Within r2SCAN+rVV10, wurtzite Zn₀.₆₇Mg₀.₃₃O doped with In (12.5% of cation sites), charge-compensated by cation vacancies (6.25% of cation sites) (relaxed lattice parameters and positions (zero stress), one Zn₂₃Mg₁₆In₆O₄₈ SQS, no configurational averaging) is found to have an effective CN of O of 3.8 and an average length of bonds to O of 1.989 angstrom. Within r2SCAN+rVV10, tetragonal (P42/nmc) Hf0.5Zr0.5O2 with Al on 3.12% of the cation sites and H on 1.56% of the anion sites (stress-free, one quasi-random Zr16Hf15AlO63H cell) is found to have an effective CN of O of 3.2, an average length of bonds to O of 2.127 angstrom, an effective CN of H of 2.7 and an average length of bonds to H of 2.084 angstrom. Within r2SCAN+rVV10, antipolar o-HfO₂ (Pbca) with 6.25% of cation sites occupied by Ba and 6.25% by Mo (relaxed lattice parameters and positions (zero stress), one Hf₂₈Ba₂Mo₂O₆₄ SQS, no configurational averaging) is found to have an effective CN of O of 3.2 and an average length of bonds to O of 2.118 angstrom. tetragonal (P42/nmc) Hf0.5Zr0.5O2 with Al on 6.25% of the cation sites and F on 3.12% of the anion sites (stress-free, one quasi-random Hf15Zr15Al2O62F2 cell) was studied in r2SCAN+rVV10, where its effective CN of O equals 3.2, its average length of bonds to O equals 2.111 angstrom, its effective CN of F equals 1.9 and its average length of bonds to F equals 2.068 angstrom.